First-principles data

formula; symmetry; case; method; remark; result
Sr16Sc31InO64; Cm; -; r2SCAN meta-GGA; -; V/N 12.6 Å^3/atom
NbSeS; P-3m1; (0001) face; r2SCAN+rVV10; -; surface energy σ 0.18 J/m^2
Cr8Hf7ZrF48; I4/mmm; -; r2SCAN+U; -; "density 4.00 g/cm^3; decomposition energy ΔEd (compound minus competing phases) 34 meV per atom"
LaPd2Au; Pmma; -; r2SCAN meta-GGA; -; mean formation energy of a set of vacancies 0.97 eV
Mn5Rh; Cmmm; -; r2SCAN meta-GGA; -; incompressibility 100 GPa
Bi2TeO6; Cmce; (131) face; DD-RSH-CAM, as a correction to r2SCAN+rVV10; "about 1.8 eV less on a face of like energy; the crystal distorts in a learned potential"; "DD-RSH-CAM ionization potential 7.92 eV; DD-RSH-CAM electron affinity 4.09 eV"
UV2O6; P-31m; -; r2SCANh; -; ΔEf -3.13 eV per atom
AcPd2Al5; Immm; (100) face; r2SCAN meta-GGA; -; surface energy σ 1.33 J/m^2
Sr5InAl5; P-6m2; -; r2SCAN meta-GGA; -; incompressibility 36 GPa
Bi7ZnGe8Te20; P3m1; -; r2SCAN+D4; -; V/N 31.1 Å^3/atom
CaPt3O6; Cmmm; -; HSE06 hybrid DFT; -; calculated Eg^dir 1.14 eV
Ca2Pd6P3; P-62m; -; r2SCAN meta-GGA; -; ΔEf -0.86 eV per atom
ZrNbGe; Pnma; (110) face; r2SCAN meta-GGA; -; vacuum work function 3.81 eV
Cu2MgIn2S5; C2221; -; HSE06 hybrid DFT; -; "calculated Eg^dir 1.60 eV; calculated SOC-corrected band gap 1.59 eV"
MgNiIn; P63/mmc; (11-24) surface, no spin; r2SCAN meta-GGA; perhaps lowered by a distortion; surface energy σ 0.94 J/m^2
BaZnO2; Cmcm; -; r2SCAN meta-GGA; -; "density 6.29 g/cm^3; decomposition energy ΔEd (compound minus competing phases) 6 meV per atom; cohesive energy of the solid 4.55 eV per atom"
Sc5Ni4Si6; Immm; -; r2SCAN meta-GGA; -; ΔEf -0.88 eV per atom
TiAs2O7; C2/c; -; r2SCAN meta-GGA; -; ΔEf -1.89 eV per atom
Bi2WO6; C2/m; -; r2SCAN+rVV10; -; magnetization M 0.00 Bohr magnetons per atom
KRu2Sb2; I4/mmm; neutral vacancy on the Ru sublattice; r2SCAN+rVV10; -; vacancy-induced change in total magnetic moment 0.00 μB
BaY2MgO5; Immm; -; r2SCAN+rVV10; -; "shear modulus G 83 GPa; modulus of elasticity in tension 209 GPa"
FeB-type HfSi; Pnma; -; r2SCAN meta-GGA; -; incompressibility 159 GPa
LiCe3Se4; Pm-3m; -; r2SCAN+rVV10; the magnetic order is undecided; magnetization M 0.44 Bohr magnetons per atom
W7Mo; R-3m; -; DFT (PBEsol); -; calculated energy band gap 0.00 eV
Ni2HfSb; P63/mmc; face: (1 0 0); r2SCAN meta-GGA; -; "surface energy γ of the (100) face with its energetically favored termination 0.93 J/m^2; work function Φ of the (100) surface (lowest-energy termination) 4.77 eV"
Zr3In; Pm-3m; (111) face; r2SCAN meta-GGA; -; vacuum work function 4.11 eV
Ca3Ni2In3; P-62m; (0001) face, no spin; r2SCAN meta-GGA; -; surface energy σ 0.88 J/m^2
K4SrI6; R-3c; -; r2SCAN+rVV10; -; ΔEf -1.74 eV per atom
Sc5O2; C2/c; (22-1) face; r2SCAN meta-GGA; -; surface energy σ 1.20 J/m^2
Zr3N2; Immm; no spin; r2SCAN meta-GGA; -; ΔEf -1.60 eV per atom
Ti2Ru3Sn2; R3m; -; r2SCAN meta-GGA; -; magnetization M 0.00 Bohr magnetons per atom
Ba3La8PtF32; P1; -; PBE0; -; ΔEf -4.06 eV per atom